Computed values

Task: estimate the r2SCAN+rVV10 result for a free-standing (011) film of 8 cation layers cut from polar orthorhombic (Pca21) Hf0.5Zr0.5O2 (polar axis c, Hf and Zr in alternate planes, with 3 HF taken up on each face per 37 Å² cell) (remark: not checked against measurements).
Answer: vertical distance from cation layer 7 to cation layer 8, counted from the surface with positive bound charge 1.745 Å